Simulation summary

[HSE06] tetragonal TiVNi (space group I4mm) (remark: doubtful: it includes the strain energy of another functional's geometry): E_form = -0.10 eV/atom
[PBEsol] InGaV2As4 (space group Amm2): E_form = 0.06 eV/atom
[rVV10] orthorhombic TaNbF8 (space group Cmmm) (remark: doubtful: it relaxed to a cell whose proportions differ from the given one's by over 8%): E_form = -3.07 eV/atom
[PBEsol] hexagonal Ta3ZrC4 (space group P-6m2): E_form = -0.63 eV/atom
[MS-PBEl] MgYNi2Si2 (space group P-3m1) (remark: doubtful: it includes the strain energy of another functional's geometry): E_form = -0.59 eV/atom
[PBEsol] cubic NbRu2Ti (space group Fm-3m): E_form = -0.46 eV/atom
[HSE06] trigonal InSbTeO6 (space group P312): E_form = -1.05 eV/atom
[HSE06] trigonal Ga5AlN6 (space group P31m) (remark: doubtful: it includes the strain energy of another functional's geometry): E_form = -0.72 eV/atom
[AM05] orthorhombic Zr2TaRu6Zn3 (space group Cmmm) (remark: doubtful: it includes the strain energy of another functional's geometry): E_form = -0.25 eV/atom
[r2SCAN] tetragonal Hf2Ir (space group I4/mcm): E_form = -0.75 eV/atom
[HSE06] tetragonal Cu3PtGa4 (space group P4/mmm): E_form = -0.17 eV/atom
[r2SCAN+SOC] orthorhombic Ti2Ir3RhSn2 (space group C222): E_form = -0.67 eV/atom